DFT results

hydroxylated α-cristobalite SiO2(101) (4.9 OH/nm², single silanols), etch step (*O)3SiBr + HF(g) + H2O(g) → (*O)2SiBrF + *OH + H2O(g) (HF breaking the Si-O back bond, with H2O as the proton's relay), supercell cross-section 1.63 nm² by HSE06-D3(BJ)//r2SCAN+rVV10 (remark: r2SCAN+rVV10 missed its lab check on barriers; a better way to the gas may need less) => overall activation barrier including desorption (largest uphill energy difference from any state to a later one) 2.02 eV
Si(100)-(2×1), with one F on each dimer atom, etch step (*Si)2(*SiF)Si• + F2(g) → (*Si)2(*SiF)SiF + F(g) (the dangling bond taking F from F2), 1.18 nm² cell by HSE06-D3(BJ)//r2SCAN+rVV10 with a ωB97M-V cluster correction (remark: r2SCAN+rVV10 missed its lab check on barriers; no saddle was found; other bonds change too; semilocal DFT tends to lower or remove radicals' barriers; the path was followed in a higher electronic state) => maximum energy climb along the path through desorption, from any state to a later one 3.59 eV